Q: What does r2SCAN give for B2 TiCo in Pm-3m (no spin)?
A: The density is 6.90 g/cm³, the cohesive energy is 4.95 eV/atom and the states at Fermi level is 1.413 per eV per atom.